First-principles data

In3Ga3SeTe5 (Cm) | rVV10 (remark: doubtful: the gap is so narrow that the bands may be inverted) | reciprocal of the direction-averaged inverse hole effective mass: 0.146 mₑ
MgBeSi2As3P (P1) | HSE06 | reciprocal of the direction-averaged inverse hole effective mass: 0.311 mₑ | energy of mixing ΔE_mix (reference states: MgBeSi2As4 and MgBeSi2P4, both in space group I-4): 3.056 meV per atom
orthorhombic As4BGa7In4P8 (#42) | r2SCAN | reciprocal of the direction-averaged inverse hole effective mass: 0.191 mₑ | energy of mixing ΔE_mix (reference states: Ga2InP2As and B2InP2As, both in space group Pmm2): 17.62 meV per atom
rhombohedral CrS2 (chromium disulfide) (#160), 2D sheet, 2 layers | r2SCAN+D3(BJ) | reciprocal of the direction-averaged inverse hole effective mass: 2.303 mₑ
orthorhombic AgHS (#39), 2D sheet, 4 layers | rVV10 | reciprocal of the direction-averaged inverse hole effective mass: 0.418 mₑ
Ca2ZnO3 (Cmc21) | r2SCAN (remark: doubtful) | reciprocal of the direction-averaged inverse hole effective mass: 2.136 mₑ
monoclinic aluminum indium gallium selenide Al4InGaSe6 (#8) | r2SCAN+D3(BJ) | reciprocal of the direction-averaged inverse hole effective mass: 0.430 mₑ | energy of mixing ΔE_mix (reference states: In5GaSe6 and Al5GaSe6, both in space group Cm): -5.101 meV per atom
tetragonal Cd3SeTe4Zn2 (#119) | r2SCAN | reciprocal of the direction-averaged inverse hole effective mass: 0.226 mₑ
BaPbCa2SbBiS (I4mm) | TASK | reciprocal of the direction-averaged inverse hole effective mass: 0.390 mₑ
rhombohedral AlPSZn (#160) | r2SCAN+D3(BJ)-ATM | reciprocal of the direction-averaged inverse hole effective mass: 0.389 mₑ
trigonal As2Se3 (arsenic triselenide) (#164), 2D sheet, 3 layers | LDA | reciprocal of the direction-averaged inverse hole effective mass: 0.342 mₑ
trigonal AlGaSSe (#156) | PBEsol+D3 | reciprocal of the direction-averaged inverse hole effective mass: 0.534 mₑ
rhombohedral magnesium cadmium zinc telluride MgCdZn3Te5 (#160) | r2SCAN | reciprocal of the direction-averaged inverse hole effective mass: 0.323 mₑ
monoclinic Ge3O18Pb2Si5 (#6) | r2SCAN (remark: doubtful) | reciprocal of the direction-averaged inverse hole effective mass: 2.861 mₑ
SnPt2Se6 (P-31m), sheet, 1 layer | r2SCAN (remark: doubtful) | reciprocal of the direction-averaged inverse hole effective mass: 0.878 mₑ
K3ScF6 (C2/m) | PBEsol (remark: doubtful) | reciprocal of the direction-averaged inverse hole effective mass: 6.859 mₑ
rhombohedral Be3HgS3Te (#160) | HSE06 | reciprocal of the direction-averaged inverse hole effective mass: 0.346 mₑ | Voigt–Reuss–Hill shear modulus: 37.54 GPa | VRH Young's modulus: 96.19 GPa | energy of mixing ΔE_mix (reference states: Be3HgTe4 and Be3HgS4, both in space group P-43m): 64.02 meV per atom | ν_VRH: 0.281 | longitudinal acoustic velocity (polycrystalline average): 4.983 km s⁻¹
NaNbRhIn (F-43m) | BLYP (remark: doubtful) | reciprocal of the direction-averaged inverse hole effective mass: 0.317 mₑ
orthorhombic barium calcium zinc phosphide BaCaZnP2 (#36) | PBEsol | reciprocal of the direction-averaged inverse hole effective mass: 0.563 mₑ | Voigt–Reuss–Hill shear modulus: 33.39 GPa | VRH Young's modulus: 82.84 GPa | ν_VRH: 0.240 | longitudinal acoustic velocity (polycrystalline average): 4.810 km s⁻¹
CdBe2SeS2 (Cc) | MS0 | reciprocal of the direction-averaged inverse hole effective mass: 1.008 mₑ
cubic AsCrSe (#198) | PBEsol | reciprocal of the direction-averaged inverse hole effective mass: 0.476 mₑ | Voigt–Reuss–Hill shear modulus: 57.67 GPa | VRH Young's modulus: 145.1 GPa | elastic stiffness c11: 198.0 GPa | elastic stiffness c12: 50.73 GPa | elastic stiffness c44: 48.93 GPa
Ir4Sb4Te3S (R3) | HSE06 | reciprocal of the direction-averaged inverse hole effective mass: 0.274 mₑ | energy of mixing ΔE_mix (reference states: IrSbTe and IrSbS, both in space group P213): 49.69 meV per atom
monoclinic Ag4SSeSi2Te4 (#8) | r2SCAN | reciprocal of the direction-averaged inverse hole effective mass: 0.640 mₑ | energy of mixing ΔE_mix (reference states: Ag2SiSeTe2 and Ag2SiSTe2, both in space group Cmc21): 0.640 meV per atom
Fr2NbSeBr5 (I4mm) | r2SCAN+SOC | reciprocal of the direction-averaged inverse hole effective mass: 1.981 mₑ